Crystal  Symmetry  Functional  Calculated E_gap [eV]
cadmium hexafluorozirconate  Fm-3m  HSE06 hybrid DFT  8.20